Relaxed structures from a DFT study of Fe on Al's site in GaAl3P4 (P-43m)

They can include metastable forms and reference structures, such as a clean host or a free molecule. Learned potentials proposed many of the starting structures, and made any amorphous part.

A periodic cell (Al35FeGa12P48, atomic moments summing to 4.1 μB), relaxed in r2SCAN:
96
Lattice="5.4726 10.9453 5.4726 5.4726 5.4726 -10.9453 -5.4726 10.9453 -5.4726" pbc="T T T"
P 1.361 17.796 -15.038
Al 0.002 13.684 -13.681
P 1.367 15.053 -12.312
P 4.095 17.791 -12.318
P 4.098 23.26 -12.317
Al 2.73 19.16 -10.95
Al 2.745 8.215 -10.937
Ga 0.001 10.945 -10.946
Ga 5.47 10.948 -10.943
Al -2.734 13.68 -10.945
Al 2.735 13.683 -10.944
Ga -0.003 16.421 -10.944
P 4.127 9.563 -9.561
P 1.373 12.312 -9.573
P -1.371 15.048 -9.574
P 4.105 15.049 -9.576
P 1.372 17.789 -9.577
P 4.104 20.521 -9.578
P 6.842 23.259 -9.573
Al 2.743 5.474 -8.206
Al 0.004 8.208 -8.209
Fe 5.476 8.202 -8.208
Al 2.744 10.936 -8.21
Al 8.203 10.935 -8.207
Al 0.002 13.682 -8.207
Al 5.474 13.681 -8.209
Al 2.737 16.417 -8.21
Al 5.474 19.155 -8.209
Al 2.738 21.885 -8.208
P 4.114 6.853 -6.851
P 6.821 9.567 -6.853
P 1.371 9.576 -6.843
P -1.373 12.315 -6.844
P 4.101 12.316 -6.846
P 6.842 15.05 -6.842
P 1.371 15.05 -6.84
P 4.102 17.79 -6.844
P 1.369 20.519 -6.841
P 6.844 20.52 -6.84
P 4.103 23.261 -6.846
Ga -0.001 5.474 -5.475
Al -2.737 8.208 -5.469
Al 2.741 8.208 -5.476
Ga 0.004 10.948 -5.473
Ga 5.474 10.948 -5.473
Al -2.74 13.681 -5.468
Al 2.738 13.681 -5.472
Al 8.21 13.683 -5.472
Ga -0.001 16.419 -5.472
Ga 5.475 16.422 -5.472
Al 2.738 19.154 -5.47
P 1.371 6.841 -4.104
P -1.365 9.576 -4.107
P 4.106 9.577 -4.108
P 1.373 12.317 -4.1
P 6.848 12.317 -4.1
P -1.369 15.048 -4.103
P 4.105 15.052 -4.105
P 9.579 15.052 -4.105
P 1.371 17.788 -4.102
P 6.85 17.789 -4.101
P 4.106 20.522 -4.102
Al 0.002 2.737 -2.735
Al 2.736 5.47 -2.734
Al 0.004 8.211 -2.736
Al 5.474 8.209 -2.738
Al -2.739 10.945 -2.74
Al 2.739 10.942 -2.737
Al -0.001 13.681 -2.735
Al 5.473 13.683 -2.737
Al 2.737 16.416 -2.735
Al -0.002 19.153 -2.737
Al 2.735 21.888 -2.737
P 1.367 4.104 -1.364
P -1.373 6.845 -1.374
P 4.101 6.845 -1.372
P 1.371 9.579 -1.367
P 4.102 12.318 -1.372
P 1.369 15.049 -1.37
P 6.843 15.048 -1.368
P 4.101 17.792 -1.372
P 1.368 20.52 -1.369
Ga 0.001 0.005 0
Al 2.736 8.208 0.002
Ga -0.003 10.949 -0.002
Ga 5.473 10.946 -0.001
Al 2.736 13.682 0.001
Ga -0.001 16.418 -0.001
P 1.372 6.84 1.373
P 4.103 9.578 1.368
P 1.37 12.315 1.37
P 6.842 12.316 1.37
P 4.106 15.048 1.368
Al 2.737 10.945 2.737
Al 2.737 16.413 2.736
P 4.101 12.319 4.102

A periodic cell (Al17FeGa6P24, net moment 5 μB), relaxed in HSE06:
48
Lattice="-5.4726 -5.4726 5.4726 -5.4726 5.4726 5.4726 -5.4726 0 -10.9453" pbc="T T T"
P -9.576 -1.373 -6.839
P -6.842 1.371 -6.844
Al -8.21 -2.739 -5.472
Ga -5.473 -0.004 -5.471
Al -8.211 2.734 -5.472
P -9.583 -4.1 -4.098
P -12.313 -1.369 -4.101
P -6.848 -1.373 -4.099
P -9.577 1.368 -4.101
P -4.103 1.368 -4.103
Fe -10.949 -2.735 -2.734
Al -5.476 -2.739 -2.735
Al -8.211 0.002 -2.736
Al -2.737 0 -2.737
Al -10.946 2.738 -2.737
Al -5.474 2.735 -2.738
P -6.848 -4.104 -1.369
P -9.581 -1.37 -1.37
P -4.103 -1.372 -1.371
P -12.316 1.371 -1.372
P -6.842 1.37 -1.369
P -9.576 4.104 -1.37
Al -8.212 -2.736 0
Ga -10.95 0.003 0.002
Ga -5.473 -0.002 0
Al -8.21 2.735 -0.001
P -12.316 -1.373 1.368
P -6.844 -1.371 1.371
P -1.372 -1.369 1.37
P -9.574 1.371 1.373
P -4.101 1.369 1.369
P -6.844 4.101 1.369
Al -5.474 -2.738 2.738
Al -13.684 0 2.734
Al -8.21 -0.002 2.737
Al -2.737 0 2.737
Al -5.473 2.734 2.735
P -6.844 -4.104 4.104
P -9.577 -1.372 4.102
P -6.847 1.371 4.101
P -4.1 4.099 4.099
Al -8.208 -2.736 5.473
Ga -10.947 -0.001 5.47
Ga -5.471 0.002 5.469
Al -8.211 2.735 5.474
Ga -5.473 5.469 5.469
P -9.579 1.37 6.842
Al -8.21 0.003 8.209

A periodic cell (Al17FeGa6P24, charge -1, net moment 4 μB), relaxed in HSE06:
48
Lattice="-5.4726 -5.4726 5.4726 -5.4726 5.4726 5.4726 -5.4726 0 -10.9453" pbc="T T T"
Al -8.204 -0.008 -8.18
P -9.585 -1.382 -6.831
P -6.846 1.35 -6.838
Al -8.222 -2.764 -5.46
Ga -5.511 -0.011 -5.473
Al -8.2 2.71 -5.485
P -9.576 -4.121 -4.104
P -6.859 -1.385 -4.083
P -9.579 1.369 -4.101
P -4.104 1.36 -4.114
Fe -10.948 -2.736 -2.735
Al -5.487 -2.736 -2.72
Al -8.221 0.001 -2.715
Al -2.738 0.007 -2.737
Al -10.946 2.735 -2.737
P -6.863 -4.11 -1.368
P -9.572 -1.356 -1.364
P -4.105 -1.365 -1.365
P -12.314 1.37 -1.372
P -6.835 1.383 -1.37
P -9.577 4.104 -1.366
Al -8.225 -2.714 -0.007
Ga -16.382 -0.009 0
Ga -10.925 -0.003 -0.008
Ga -5.475 0.008 0.006
Al -8.215 2.738 0.001
P -12.307 -1.381 1.358
P -6.843 -1.368 1.379
P -1.371 -1.368 1.366
P -9.583 1.385 1.385
P -4.085 1.363 1.367
P -6.842 4.108 1.364
Al -10.939 -2.737 2.723
Al -13.69 -0.009 2.707
Al -8.21 0.012 2.737
Al -5.462 2.736 2.719
Al -5.482 -2.737 2.751
P -6.845 -4.114 4.113
P -9.577 -1.368 4.094
P -6.839 1.387 4.089
P -4.09 4.087 4.083
Al -8.195 -2.714 5.48
Ga -10.946 0.008 5.465
Ga -5.495 -0.003 5.478
Al -8.207 2.738 5.474
P -6.848 -1.356 6.837
P -9.586 1.382 6.844
Al -8.2 0 8.188

A periodic cell (Al17FeGa6P24, charge -2, net moment 3 μB), relaxed in HSE06:
48
Lattice="-5.4726 -5.4726 5.4726 -5.4726 5.4726 5.4726 -5.4726 0 -10.9453" pbc="T T T"
P -6.842 -1.359 -9.571
Al -8.191 0.009 -8.154
P -6.821 1.387 -6.867
P -9.581 -1.382 -6.826
Ga -5.54 0.006 -5.491
Al -8.191 2.683 -5.496
Al -8.231 -2.788 -5.449
P -9.599 -4.086 -4.079
P -12.292 -1.394 -4.081
P -6.864 -1.384 -4.082
P -9.582 1.364 -4.095
P -4.103 1.358 -4.119
Fe -10.946 -2.739 -2.737
Al -5.495 -2.735 -2.722
Al -8.242 -0.019 -2.697
Al -2.736 0.013 -2.737
Al -10.947 2.73 -2.735
P -6.869 -4.108 -1.365
P -15.027 -1.384 -1.388
P -9.598 -1.395 -1.392
P -4.104 -1.366 -1.365
P -12.313 1.364 -1.376
P -6.834 1.385 -1.375
P -9.58 4.114 -1.373
Al -8.24 -2.693 -0.018
Ga -16.354 0.005 0.018
Ga -10.906 -0.023 -0.031
Ga -5.475 0.012 0.01
Al -8.222 2.742 -0.009
P -12.313 -1.38 1.349
P -6.841 -1.37 1.385
P -9.583 1.389 1.385
P -4.082 1.365 1.366
P -6.843 4.105 1.364
Al -10.944 -2.734 2.709
Al -13.703 0.008 2.681
Al -8.212 0.015 2.738
Al -5.453 2.739 2.724
Al -5.479 -2.736 2.761
P -6.846 -4.114 4.12
P -9.582 -1.373 4.091
P -6.837 1.389 4.088
Al -8.18 -2.693 5.494
Ga -10.946 0.013 5.462
Ga -5.511 -0.024 5.5
Al -8.2 2.743 5.481
P -9.585 1.384 6.848
Al -8.178 -0.02 8.169

A periodic cell (Al17FeGa6P24, charge +3, net moment 2 μB), relaxed in HSE06:
48
Lattice="-5.4726 -5.4726 5.4726 -5.4726 5.4726 5.4726 -5.4726 0 -10.9453" pbc="T T T"
P -6.845 1.403 -6.858
Al -8.185 -2.68 -5.493
Ga -10.895 0.012 -5.496
Ga -5.385 0.004 -5.468
Al -8.235 2.791 -5.451
P -9.59 -4.057 -4.072
P -12.309 -1.404 -4.074
P -6.822 -1.351 -4.123
P -9.578 1.369 -4.108
Al -8.181 0.017 -2.789
Fe -10.954 -2.73 -2.728
Al -13.71 0.017 -2.685
Al -2.737 -0.012 -2.739
Al -10.946 2.744 -2.736
Al -5.476 2.731 -2.715
P -9.584 -1.407 -1.397
P -4.096 -1.373 -1.375
P -12.318 1.374 -1.363
P -6.851 1.353 -1.369
P -9.566 4.095 -1.374
Al -8.176 -2.79 0.015
Ga -10.999 0.014 0.02
Ga -5.478 -0.024 -0.016
Ga -0.092 0.004 -0.009
Al -8.195 2.725 0.002
P -9.574 -4.086 1.384
P -12.321 -1.362 1.384
P -6.847 -1.369 1.354
P -1.381 -1.378 1.374
P -9.554 1.342 1.352
P -4.136 1.377 1.371
P -6.846 4.1 1.374
Al -5.47 -2.742 2.712
Al -8.208 -0.027 2.736
Al -2.753 0.006 2.679
Al -10.92 2.728 2.717
Al -13.666 0.006 2.793
Al -5.503 2.73 2.753
P -6.847 -4.083 4.089
P -9.572 -1.369 4.113
P -4.101 -1.365 4.094
P -6.861 1.343 4.12
P -12.283 1.376 4.101
P -4.127 4.122 4.127
Al -8.243 -2.785 5.458
Ga -10.941 -0.024 5.484
Al -8.223 2.72 5.47
P -9.571 1.351 6.839

A periodic cell (Al17FeGa6P24, charge +1), relaxed in HSE06:
48
Lattice="-5.4726 -5.4726 5.4726 -5.4726 5.4726 5.4726 -5.4726 0 -10.9453" pbc="T T T"
P -6.762 1.462 -6.925
Al -8.228 -2.696 -5.464
Ga -10.91 -0.011 -5.465
Ga -5.43 0.023 -5.492
Al -8.193 2.778 -5.481
P -6.835 -1.345 -4.131
P -9.558 1.381 -4.122
P -9.668 -4.002 -4.01
P -12.219 -1.457 -4.009
Al -8.223 -0.011 -2.773
Fe -10.953 -2.734 -2.73
Al -13.669 -0.013 -2.701
Al -2.737 -0.004 -2.736
Al -10.946 2.735 -2.736
Al -5.485 2.736 -2.715
P -9.675 -1.458 -1.463
P -4.101 -1.382 -1.376
P -6.868 1.344 -1.377
P -12.336 1.383 -1.351
P -9.571 4.093 -1.37
P -15.062 -1.344 -1.342
Al -8.222 -2.768 -0.022
Ga -10.983 -0.011 -0.011
Ga -5.481 -0.015 -0.012
Ga -0.043 0.026 0.019
Al -8.207 2.721 0.005
P -6.86 -1.386 1.345
P -9.578 -4.09 1.38
P -12.334 -1.346 1.392
P -9.575 1.336 1.352
P -4.125 1.37 1.371
P -6.846 4.092 1.376
Al -5.461 -2.738 2.714
Al -8.209 -0.022 2.735
Al -2.718 0.028 2.699
Al -10.939 2.735 2.71
Al -13.703 0.03 2.772
Al -5.483 2.734 2.761
P -6.841 -4.089 4.093
P -9.557 -1.384 4.125
P -4.087 -1.347 4.084
P -6.846 1.337 4.121
P -12.296 1.371 4.101
Al -8.197 -2.768 5.495
Ga -10.939 -0.016 5.48
Al -8.213 2.722 5.469
P -9.553 1.342 6.847
P -6.847 4.094 6.843

A periodic cell (Al17FeGa6P24, charge +1, net moment 4 μB), relaxed in HSE06:
48
Lattice="-5.4726 -5.4726 5.4726 -5.4726 5.4726 5.4726 -5.4726 0 -10.9453" pbc="T T T"
P -6.843 -1.361 -9.571
P -6.878 1.426 -6.858
P -9.556 -1.368 -6.844
Al -8.18 -2.732 -5.494
Ga -10.91 -0.022 -5.468
Ga -5.421 0.024 -5.484
Al -8.243 2.773 -5.448
P -9.583 -4.064 -4.115
P -6.835 -1.353 -4.126
P -9.581 1.358 -4.091
Fe -10.921 -2.734 -2.731
Al -13.696 -0.011 -2.698
Al -8.202 -0.01 -2.747
Al -2.736 -0.005 -2.737
Al -10.95 2.745 -2.736
Al -5.485 2.731 -2.734
P -6.83 -4.094 -1.371
P -9.582 -1.394 -1.36
P -4.092 -1.378 -1.368
P -12.299 1.36 -1.375
P -6.852 1.358 -1.375
P -9.57 4.116 -1.386
Al -8.184 -2.742 0.01
Ga -10.947 -0.005 0.008
Ga -5.481 -0.014 -0.013
Ga -0.025 0.017 -0.002
Al -8.211 2.734 -0.008
P -9.569 -4.089 1.372
P -12.321 -1.36 1.379
P -6.834 -1.373 1.372
P -9.567 1.364 1.368
P -4.135 1.366 1.362
P -6.852 4.095 1.371
Al -5.466 -2.739 2.73
Al -13.678 0.03 2.74
Al -8.212 -0.017 2.736
Al -2.75 0.017 2.696
Al -10.93 2.743 2.728
Al -5.495 2.724 2.746
P -6.844 -4.096 4.095
P -9.583 -1.376 4.105
P -6.856 1.339 4.128
P -4.134 4.103 4.117
Al -8.242 -2.772 5.454
Ga -10.947 -0.005 5.477
Al -8.21 2.73 5.488
P -6.872 -1.426 6.865
P -9.566 1.351 6.853

A periodic cell (Al17FeGa6P24, charge +1, net moment 2 μB), relaxed in HSE06:
48
Lattice="-5.4726 -5.4726 5.4726 -5.4726 5.4726 5.4726 -5.4726 0 -10.9453" pbc="T T T"
P -6.851 -1.356 -9.555
P -6.887 1.411 -6.88
P -9.582 -1.378 -6.825
Al -8.179 -2.723 -5.479
Ga -5.423 0.042 -5.507
Al -8.238 2.756 -5.466
Ga -10.937 -0.03 -5.444
P -9.522 -4.07 -4.057
P -6.808 -1.349 -4.144
P -9.586 1.366 -4.105
P -12.369 -1.389 -4.029
Fe -10.947 -2.755 -2.754
Al -8.172 0.013 -2.789
Al -2.732 -0.009 -2.734
Al -10.947 2.741 -2.736
Al -5.464 2.732 -2.734
P -9.541 -1.399 -1.433
P -4.099 -1.377 -1.374
P -12.307 1.367 -1.369
P -6.841 1.361 -1.381
P -9.568 4.113 -1.391
Al -8.183 -2.773 -0.017
Ga -10.962 -0.033 -0.029
Ga -5.484 -0.015 -0.008
Al -8.203 2.739 -0.017
P -9.559 1.344 1.332
P -9.558 -4.09 1.371
P -12.309 -1.383 1.36
P -6.86 -1.376 1.356
P -4.149 1.369 1.378
P -6.844 4.095 1.373
Al -5.485 -2.731 2.733
Al -8.215 -0.016 2.736
Al -2.778 0.005 2.72
Al -10.918 2.734 2.705
Al -13.635 -0.002 2.75
Al -5.503 2.733 2.77
P -6.856 -4.081 4.109
P -9.566 -1.382 4.115
P -6.866 1.341 4.139
P -12.274 1.371 4.094
P -4.141 4.124 4.141
Ga -5.515 -5.431 5.507
Al -8.239 -2.767 5.493
Ga -10.936 -0.011 5.478
Al -8.218 2.74 5.49
P -9.586 1.37 6.853
Al -8.256 0.022 8.255

A periodic cell (Al17FeGa6P24, charge +1, net moment 4 μB), relaxed in HSE06:
48
Lattice="-5.4726 -5.4726 5.4726 -5.4726 5.4726 5.4726 -5.4726 0 -10.9453" pbc="T T T"
P -6.875 1.387 -6.893
Al -8.209 -2.729 -5.463
Ga -10.903 -0.009 -5.452
Ga -5.428 0.01 -5.499
Al -8.215 2.763 -5.475
P -9.596 -4.107 -4.094
P -12.341 -1.385 -4.052
P -6.836 -1.35 -4.12
P -9.568 1.379 -4.099
Fe -10.913 -2.742 -2.724
Al -13.713 0.024 -2.689
Al -8.179 0.026 -2.748
Al -2.739 -0.005 -2.745
Al -10.954 2.738 -2.733
Al -5.47 2.736 -2.736
P -4.101 -1.371 -1.375
P -9.585 -1.343 -1.403
P -12.317 1.379 -1.353
P -6.829 1.373 -1.366
P -9.566 4.098 -1.384
Al -8.205 -2.742 -0.025
Ga -10.942 0.015 0.002
Ga -5.477 -0.013 -0.004
Ga -0.028 -0.007 0.003
Al -8.195 2.739 0
P -9.572 -4.088 1.359
P -12.302 -1.363 1.362
P -6.856 -1.37 1.359
P -9.555 1.37 1.367
P -4.13 1.357 1.381
P -6.835 4.098 1.38
Al -5.493 -2.738 2.73
Al -13.667 -0.001 2.737
Al -8.212 -0.012 2.741
Al -2.761 -0.025 2.706
Al -10.927 2.743 2.717
Al -5.485 2.725 2.755
P -6.85 -4.105 4.102
P -9.565 -1.379 4.119
P -4.108 -1.38 4.11
P -6.852 1.342 4.135
P -12.303 1.379 4.085
P -4.123 4.103 4.116
Al -8.226 -2.783 5.485
Ga -10.953 -0.004 5.468
Al -8.226 2.727 5.478
P -9.588 1.362 6.848
P -6.851 4.088 6.838

A periodic cell (Al17FeGa6P24, charge +2, net moment 1 μB), relaxed in HSE06:
48
Lattice="-5.4726 -5.4726 5.4726 -5.4726 5.4726 5.4726 -5.4726 0 -10.9453" pbc="T T T"
P -6.83 1.364 -6.848
Al -8.209 -2.686 -5.475
Ga -10.896 0.018 -5.495
Ga -5.403 -0.008 -5.464
Al -8.211 2.783 -5.468
P -9.602 -4.096 -4.083
P -12.287 -1.374 -4.085
P -6.834 -1.353 -4.113
P -9.563 1.379 -4.114
Al -8.194 0.017 -2.775
Fe -10.952 -2.737 -2.726
Al -13.699 0.014 -2.699
Al -2.738 -0.01 -2.742
Al -10.95 2.735 -2.736
Al -5.476 2.735 -2.709
P -15.06 -1.351 -1.352
P -9.601 -1.374 -1.385
P -4.101 -1.376 -1.378
P -12.337 1.381 -1.356
P -6.859 1.359 -1.363
P -9.57 4.085 -1.376
Al -8.199 -2.783 -0.002
Ga -10.994 0.02 0.017
Ga -5.477 -0.016 -0.018
Ga -0.074 -0.003 -0.009
Al -8.204 2.731 0.009
P -6.858 -1.369 1.346
P -9.58 -4.088 1.385
P -12.321 -1.359 1.386
P -9.563 1.347 1.363
P -4.13 1.37 1.367
P -6.839 4.095 1.377
Al -5.477 -2.739 2.706
Al -8.207 -0.02 2.738
Al -2.745 0.004 2.684
Al -10.93 2.733 2.722
Al -5.484 2.734 2.749
Al -13.675 0.007 2.79
P -6.846 -4.09 4.085
P -9.564 -1.372 4.12
P -4.103 -1.366 4.087
P -12.285 1.373 4.102
P -6.849 1.351 4.111
Al -8.219 -2.779 5.473
Ga -10.942 -0.017 5.485
Al -8.217 2.725 5.464
P -9.566 1.357 6.837
P -6.853 4.086 6.845

A periodic cell (Al17FeGa6P24, charge +2, net moment 3 μB), relaxed in HSE06:
48
Lattice="-5.4726 -5.4726 5.4726 -5.4726 5.4726 5.4726 -5.4726 0 -10.9453" pbc="T T T"
P -6.842 -1.36 -9.565
P -9.568 -1.366 -6.848
P -6.871 1.437 -6.845
P -9.598 4.123 -6.817
Al -8.177 -2.714 -5.502
Ga -10.902 -0.014 -5.467
Ga -5.402 0.022 -5.489
Al -8.245 2.781 -5.443
P -9.547 -4.048 -4.079
P -6.828 -1.348 -4.141
P -9.586 1.371 -4.096
P -12.337 -1.396 -4.047
Fe -10.934 -2.765 -2.756
Al -8.191 0.003 -2.788
Al -2.726 -0.017 -2.735
Al -10.952 2.743 -2.732
Al -5.478 2.723 -2.721
P -9.588 -1.397 -1.381
P -4.097 -1.378 -1.377
P -6.862 1.348 -1.372
P -12.316 1.37 -1.377
P -9.568 4.108 -1.388
Al -8.18 -2.795 0.003
Ga -10.999 -0.007 0.003
Ga -5.478 -0.019 -0.016
Ga -0.044 0.022 0.007
Al -8.209 2.732 -0.005
P -9.569 1.346 1.349
P -9.567 -4.094 1.387
P -12.322 -1.371 1.387
P -6.859 -1.367 1.352
P -4.142 1.363 1.37
P -6.838 4.086 1.375
Al -5.476 -2.734 2.713
Al -8.218 -0.021 2.737
Al -2.749 0.016 2.694
Al -10.928 2.74 2.714
Al -13.658 0.009 2.76
Al -5.485 2.729 2.763
P -6.842 -4.081 4.099
P -9.574 -1.378 4.116
P -6.855 1.336 4.129
P -12.282 1.371 4.093
Al -8.24 -2.785 5.473
Ga -10.942 -0.013 5.483
Al -8.211 2.735 5.477
P -9.574 1.369 6.842
Al -8.248 0.019 8.246

A periodic cell (Al17FeGa6P24, charge +1, net moment 4 μB), relaxed in DD-RSH-CAM with forces of up to 0.21 eV/Å left:
48
Lattice="-5.4726 -5.4726 5.4726 -5.4726 5.4726 5.4726 -5.4726 0 -10.9453" pbc="T T T"
P -9.568 -1.384 -6.838
P -6.917 1.354 -6.836
Al -8.195 -2.74 -5.476
Ga -10.912 -0.01 -5.465
Ga -5.423 0.007 -5.48
Al -8.233 2.77 -5.461
P -9.569 -4.11 -4.114
P -6.846 -1.363 -4.101
P -9.572 1.372 -4.082
Fe -10.92 -2.736 -2.737
Al -5.458 -2.728 -2.732
Al -13.706 0.016 -2.707
Al -8.196 0.008 -2.729
Al -2.732 -0.004 -2.74
Al -10.953 2.742 -2.729
Al -5.477 2.729 -2.739
P -6.839 -4.093 -1.376
P -9.573 -1.363 -1.358
P -4.09 -1.373 -1.372
P -12.312 1.374 -1.369
P -6.843 1.376 -1.37
P -9.563 4.104 -1.389
Al -8.191 -2.729 -0.003
Ga -10.938 0.012 0.009
Ga -5.48 -0.015 -0.01
Ga -0.006 0.001 -0.01
Al -8.207 2.739 0
P -9.561 -4.087 1.371
P -12.308 -1.372 1.375
P -6.847 -1.371 1.378
P -9.568 1.383 1.381
P -4.124 1.362 1.367
P -6.845 4.096 1.376
Al -5.48 -2.735 2.725
Al -13.667 0.01 2.731
Al -8.216 -0.007 2.735
Al -2.759 -0.017 2.692
Al -5.484 2.725 2.737
P -6.842 -4.097 4.095
P -9.573 -1.381 4.099
P -6.853 1.354 4.117
P -4.12 4.093 4.097
Al -8.235 -2.773 5.457
Ga -10.947 -0.002 5.471
Al -8.211 2.734 5.48
P -6.91 -1.376 6.844
P -9.574 1.373 6.849
P -6.84 4.096 6.841

A periodic cell (Al17FeGa6P24, net moment 5 μB), relaxed in DD-RSH-CAM:
48
Lattice="-5.4726 -5.4726 5.4726 -5.4726 5.4726 5.4726 -5.4726 0 -10.9453" pbc="T T T"
P -6.867 1.355 -6.829
Al -8.2 -2.74 -5.48
Ga -5.474 -0.009 -5.465
Al -8.221 2.733 -5.464
P -9.556 -4.117 -4.114
P -6.851 -1.378 -4.094
P -9.579 1.368 -4.093
Fe -10.948 -2.734 -2.735
Al -5.477 -2.739 -2.732
Al -8.2 0.01 -2.734
Al -2.737 -0.002 -2.737
Al -10.946 2.741 -2.737
Al -5.472 2.734 -2.741
P -6.851 -4.102 -1.371
P -9.554 -1.355 -1.354
P -4.101 -1.374 -1.374
P -12.314 1.37 -1.379
P -6.839 1.378 -1.368
P -9.572 4.101 -1.371
Al -8.201 -2.736 0.011
Ga -10.946 0.008 0.008
Ga -5.471 -0.003 0
Al -8.209 2.736 0.001
P -9.571 -4.104 1.372
P -12.315 -1.38 1.367
P -6.841 -1.37 1.379
P -1.375 -1.372 1.371
P -9.57 1.378 1.379
P -4.098 1.371 1.37
P -6.846 4.098 1.372
Al -5.476 -2.739 2.74
Al -13.675 -0.009 2.735
Al -8.21 0.001 2.737
Al -2.747 -0.009 2.736
Al -5.473 2.734 2.732
P -6.849 -4.104 4.102
P -9.579 -1.371 4.094
P -4.105 -1.38 4.106
P -6.851 1.378 4.095
P -4.097 4.094 4.093
Al -8.219 -2.736 5.463
Ga -10.949 -0.002 5.471
Ga -5.474 0.007 5.464
Al -8.212 2.736 5.472
Ga -5.473 5.463 5.464
P -6.868 -1.355 6.828
P -9.582 1.378 6.841
Al -8.22 0.011 8.207

A periodic cell (Al17FeGa6P24, charge -1, net moment 4 μB), relaxed in DD-RSH-CAM:
48
Lattice="-5.4726 -5.4726 5.4726 -5.4726 5.4726 5.4726 -5.4726 0 -10.9453" pbc="T T T"
Al -8.215 -0.017 -8.181
P -9.587 -1.388 -6.829
P -6.878 1.328 -6.814
Al -8.209 -2.766 -5.471
Ga -5.51 -0.019 -5.465
Al -8.213 2.708 -5.474
P -9.544 -4.143 -4.129
P -6.863 -1.391 -4.076
P -9.583 1.367 -4.091
P -4.098 1.36 -4.112
Fe -10.948 -2.735 -2.735
Al -5.488 -2.736 -2.715
Al -8.209 0.01 -2.712
Al -2.738 0.005 -2.737
Al -10.946 2.74 -2.737
P -6.866 -4.108 -1.368
P -4.103 -1.367 -1.368
P -12.31 1.368 -1.382
P -6.83 1.392 -1.368
P -9.572 4.102 -1.367
P -9.539 -1.336 -1.338
Al -8.211 -2.714 0.006
Ga -16.382 -0.018 -0.008
Ga -10.922 0.006 0.001
Ga -5.474 0.007 0.006
Al -8.214 2.739 0.002
P -12.305 -1.388 1.356
P -6.838 -1.366 1.39
P -1.375 -1.37 1.367
P -9.578 1.394 1.393
P -4.082 1.364 1.367
P -6.845 4.106 1.367
Al -10.937 -2.739 2.718
Al -13.679 -0.018 2.707
Al -8.21 0.014 2.737
Al -5.461 2.736 2.714
Al -5.484 -2.739 2.755
P -6.85 -4.114 4.112
P -9.582 -1.366 4.084
P -6.844 1.396 4.081
P -4.086 4.081 4.076
Al -8.209 -2.714 5.467
Ga -10.947 0.007 5.465
Ga -5.498 0.006 5.469
Al -8.209 2.739 5.473
P -6.881 -1.335 6.811
P -9.591 1.391 6.842
Al -8.211 0.01 8.185

A periodic cell (Al17FeGa6P24, charge -2, net moment 3 μB), relaxed in DD-RSH-CAM:
48
Lattice="-5.4726 -5.4726 5.4726 -5.4726 5.4726 5.4726 -5.4726 0 -10.9453" pbc="T T T"
P -6.841 -1.362 -9.562
Al -8.223 -0.004 -8.184
P -9.579 -1.389 -6.829
P -6.889 1.338 -6.819
Al -8.204 -2.776 -5.465
Ga -5.499 0.006 -5.475
Al -8.215 2.696 -5.477
P -9.536 -4.131 -4.123
P -6.853 -1.379 -4.086
P -9.582 1.37 -4.089
Fe -10.948 -2.734 -2.734
Al -5.489 -2.733 -2.73
Al -8.203 0.014 -2.711
Al -2.739 -0.015 -2.735
Al -10.946 2.721 -2.736
P -6.851 -4.106 -1.366
P -4.1 -1.383 -1.368
P -12.313 1.37 -1.382
P -6.827 1.392 -1.371
P -9.578 4.111 -1.385
P -9.524 -1.34 -1.344
Al -8.212 -2.711 -0.001
Ga -16.392 0.005 0
Ga -10.922 0.003 -0.008
Ga -5.475 -0.019 0.004
Al -8.224 2.748 -0.017
P -9.564 -4.107 1.369
P -12.313 -1.386 1.353
P -6.841 -1.378 1.395
P -9.572 1.389 1.385
P -4.097 1.367 1.366
P -6.852 4.091 1.371
Al -10.946 -2.73 2.711
Al -13.671 -0.001 2.709
Al -8.211 -0.005 2.739
Al -5.461 2.742 2.73
Al -5.476 -2.73 2.761
P -6.856 -4.108 4.105
P -9.585 -1.379 4.082
P -6.848 1.39 4.088
Al -8.208 -2.709 5.474
Ga -10.947 -0.019 5.469
Ga -5.495 0.001 5.476
Al -8.197 2.749 5.49
P -6.892 -1.339 6.813
P -9.593 1.39 6.844
Al -8.216 0.011 8.181
P -9.565 -1.38 9.558

A periodic cell (Al17FeGa6P24, charge +3, net moment 2 μB), relaxed in DD-RSH-CAM:
48
Lattice="-5.4726 -5.4726 5.4726 -5.4726 5.4726 5.4726 -5.4726 0 -10.9453" pbc="T T T"
P -6.903 1.368 -6.822
Al -8.17 -2.705 -5.496
Ga -10.915 -0.006 -5.485
Ga -5.393 0.011 -5.472
Al -8.251 2.769 -5.446
P -9.528 -4.094 -4.107
P -6.824 -1.355 -4.117
P -9.592 1.365 -4.092
Al -8.178 0.017 -2.772
Fe -10.952 -2.735 -2.733
Al -2.735 -0.001 -2.74
Al -10.946 2.747 -2.734
Al -5.472 2.727 -2.723
P -9.526 -1.382 -1.366
P -4.091 -1.366 -1.382
P -12.308 1.369 -1.381
P -6.844 1.369 -1.37
P -9.561 4.099 -1.378
Al -8.169 -2.776 0.019
Ga -10.984 -0.002 0.009
Ga -5.48 -0.024 -0.012
Ga -0.081 0.012 -0.004
Al -8.192 2.733 -0.002
P -9.567 -4.079 1.384
P -12.316 -1.381 1.376
P -6.844 -1.365 1.37
P -1.385 -1.376 1.376
P -9.544 1.355 1.354
P -4.127 1.387 1.378
P -6.848 4.107 1.382
Al -5.475 -2.74 2.72
Al -8.209 -0.024 2.737
Al -2.766 -0.008 2.693
Al -10.919 2.726 2.718
Al -13.652 -0.008 2.773
Al -5.51 2.727 2.752
P -6.852 -4.076 4.09
P -9.578 -1.368 4.097
P -4.103 -1.381 4.102
P -12.29 1.385 4.093
P -6.87 1.355 4.121
P -4.124 4.116 4.119
Al -8.248 -2.767 5.452
Ga -10.941 -0.022 5.478
Al -8.227 2.725 5.475
P -6.897 -1.38 6.847
P -9.582 1.37 6.844
Al -8.244 0.017 8.24
